Within HSE06, the (010) surface of Rb3LaCl6 (C2/m) (16.0 Å film) is found to have an electron affinity of 1.76 eV.
Within r2SCAN, the neutral Ti vacancy in Cu<sub>2</sub>OTi<sub>3</sub> (P4<sub>1</sub>32) (simulation box of 24 atoms) is found to have a mean outward shift of the defect site's first shell of neighbours of 0.100 Å and a largest shift of a host atom of 0.261 Å.
Within PET-OMat-S (machine-learned potential), AsHgSbSn<sub>3</sub> (P2<sub>1</sub>/m) is found to have a volume of 28.0 Å³/atom.
Within LDA, the neutral Ta vacancy in Cl<sub>5</sub>Rb<sub>2</sub>STa (I4mm) (36 atoms per supercell, pure elements as reference) (remark: doubtful: it includes the strain energy of another functional's geometry) is found to have a formation energy of 6.33 eV.
Within HSE06, a neutral Se vacancy (next to 1 Be) in BeCdHg6Se8 (P-42m) (32-atom cell, from the pure elements) (remark: doubtful: it includes the strain energy of another functional's geometry) is found to have a formation energy of 1.65 eV.
Within PBEsol, boron replacing carbon (B_C) in Mn3SnC (Pm-3m, No. 221) (site fraction 1/7) is found to have a substitution energy of 0.29 eV.
The neutral Al self-interstitial in AlLa<sub>2</sub>Si (Amm2) (simulation box of 48 atoms) was studied in HSE06, where its density of states within about 0.4 eV of the Fermi level equals 0.621 states/eV per atom.
Within r2SCAN, Fe substituting for Mo (site 3 of 3) in TaMo3Se8 (Pm) (1 in 6) (remark: doubtful: it includes the strain energy of another functional's geometry) is found to have a substitution energy of 1.93 eV.
A (110)-cut slab of PtSc<sub>2</sub>Sn (slab thickness of about 9 Å, surface indexed in the ordered cell) was studied in r2SCAN, where its calculated band gap equals 0.00 eV.
IrMgP (Pnma) was studied in vdW-DF-cx, where its density of states within about 0.4 eV of the Fermi level equals 0.324 states/eV per atom.
Within PBEsol+DMFT, the neutral O vacancy in MgMnO<sub>6</sub>Te (P312) (simulation box of 27 atoms) (remark: not the ground state) is found to have a largest lasting moment of a d shell in the paramagnet of 3.175 μB and a largest instantaneous moment of a d shell of 3.370 μB.
Within r2SCAN, TaMoSi (Ima2) is found to have a density of states within about 0.2 eV of the Fermi level of 0.710 states/eV per atom.
ordered Hf<sub>1.5</sub>Zr<sub>1.5</sub>ZnO (Cm) was studied in r2SCAN, where its formation energy equals -1.28 eV/atom.
Within r2SCAN+rVV10, NiZn<sub>3</sub>Zr (P-1) is found to have a density of states within about 0.4 eV of the Fermi level of 0.522 states/eV per atom.
Within WC, a N atom occupying an O lattice site in Li<sub>8</sub>O<sub>6</sub>Pt (R-3) (4.17% N substitution) is found to have a net spin moment of the cell of 1 μB and a largest spin moment on one atom of 0.607 μB.
Within vdW-DF2, a (10-10) slab of OPb<sub>2</sub>Ti<sub>6</sub> (P-3m1) (t<sub>film</sub> = 10.3 Å) (remark: doubtful: it includes the strain energy of another functional's geometry) is found to have a surface energy of 0.88 J/m2.
Within PET-OMat-S (machine-learned potential), an As atom occupying an In lattice site in Cu3Au-type InNi<sub>3</sub> (1-in-8 replacement) is found to have a substitution energy of -0.51 eV.
RbSe<sub>8</sub>Ti<sub>5</sub> (C2/m) was studied in PBEsol (remark: doubtful: it relaxed to a cell whose proportions differ from the given one's by over 8%), where its density of states within about 0.4 eV of the Fermi level equals 0.652 states/eV per atom.
A Ga atom occupying a B lattice site (7-fold site) in B<sub>4</sub>Ni (R-3m) (1-in-52 replacement) was studied in r2SCAN+SOC, where its density of states within about 0.4 eV of the Fermi level equals 0.158 states/eV per atom.
Within WC, N<sub>3</sub>Zr<sub>4</sub> (P-1) is found to have a density of states within about 0.4 eV of the Fermi level of 0.379 states/eV per atom.
SrAg2SnS3Se (P1) was studied in r2SCAN, where its lattice constant a equals 6.344 Å, its lattice constant b equals 6.381 Å and its lattice constant c equals 6.396 Å.
An Ir atom occupying a Cu lattice site in chalcopyrite CuInS<sub>2</sub> (1-in-8 replacement) was studied in LDA (remark: doubtful: it includes the strain energy of another functional's geometry), where its substitution energy equals 2.79 eV.
A (110) slab of Hf<sub>5</sub>Se<sub>4</sub> (I4/m) (t<sub>film</sub> = 14.6 Å) was studied in HSE06 (remark: doubtful: it includes the strain energy of another functional's geometry), where its surface energy equals 0.63 J/m2.
Within HSE06, In2Ga3P3As2 (R3m) is found to have a calculated widest gap near the Fermi level of 0.975 eV and a calculated gap between filled and empty levels of 0.975 eV.
Within TM, CoPSe (Pca2<sub>1</sub>) is found to have a calculated band gap of 0.93 eV.
N substituting for O (site 1 of 3) in Ba3WO6 (P21/c) (8.33% N) was studied in r2SCAN, where its calculated widest gap near the Fermi level equals 1.511 eV and its calculated gap between filled and empty levels equals 1.511 eV.
Ge<sub>3</sub>Ti<sub>2</sub>Zn (Amm2) was studied in AM05, where its density of states within about 0.2 eV of the Fermi level equals 0.506 states/eV per atom.
The neutral Sr self-interstitial in CrF<sub>4</sub>Sr (I4/mcm) (simulation box of 24 atoms) was studied in r2SCAN (remark: doubtful: two programs disagree under PBEsol), where its largest spin moment on one atom equals 4.266 μB.
Neutral P on the As site (site 2 of 3) in ordered Ta<sub>0.375</sub>Nb<sub>0.625</sub>As<sub>0.375</sub>P<sub>0.625</sub> (Cm) (simulation box of 32 atoms) was studied in HSE06, where its density of states within about 0.4 eV of the Fermi level equals 0.141 states/eV per atom.
Within PBEsol, the (11-20) surface of Ti6Ta2Mo (P-3) (7.8 Å film) is found to have a work function of 3.65 eV.
Within HSE03+SOC, the neutral Br vacancy (site 2 of 2) in Br<sub>4</sub>OTlW (C2/m) (simulation box of 28 atoms) is found to have a density of states within about 0.4 eV of the Fermi level of 0.418 states/eV per atom.
Within MGGAC, Br<sub>2</sub>Li<sub>4</sub>NNa (R-3m) is found to have an electron effective mass of 0.39 m_e.